Computed values

| crystal | symmetry | system | method | remark | γ_surf [J/m^2] |
|---|---|---|---|---|---|
| Ba24MnZr5O36 | P-3 | (01-11) surface plane | r²SCAN | - | 0.80 |
| cubic BZO | - | (210) surface plane | r²SCAN | - | 1.44 |
| Ta4W5 | I4/mmm | (211) surface plane | r²SCAN | - | 3.42 |
| Zn8In8SbP7S8 | P1 | (2-14) surface plane | r²SCAN | - | 0.50 |
| V3W4Mo4 | C2/m | (20-1) surface plane | r²SCAN | - | 3.50 |
| DySiO | R-3m | (0001) surface plane | r²SCAN | - | 1.03 |
| Ho2RuIr3 | P63/mmc | (10-13) surface plane | r²SCAN | - | 2.18 |
| GeAs4Te7 | P-3m1 | (10-14) surface plane | r²SCAN+rVV10 | - | 0.37 |
| InSb2Se | P4/mmm | (103) surface | r²SCAN+rVV10 | - | 0.46 |
| LuFe4Ge2 | Pnnm | (130) surface plane | r²SCAN | - | 1.76 |
| Zr7Pd3 | P4/mmm | (105) surface plane | r²SCAN | - | 1.62 |
| BaLa2O4 | Fd-3m | (211) surface plane | r²SCAN | may be polar | 0.92 |